Calculations on Ba2TlNbO6 in Fm-3m with SCAN+rVV10 yield a conduction-band effective mass of 0.33 m0.